| crystal | symmetry | method | remark | Ga₂Al₂As₃Sb–Ga₂In₂As₃Sb mixing energy (Cmm2 endmembers as reference) [meV atom⁻¹] |
|---|---|---|---|---|
| Ga₄AlIn₃As₆Sb₂ | Cm | HSE06 | doubtful: it includes the strain energy of another functional's geometry | 5.897 |